Calculated properties

According to rMS-RPBEl, ZrTiN (space group No. 59) (remark: doubtful: it includes the strain energy of another functional's geometry) has an enthalpy of formation of -1.15 eV per atom.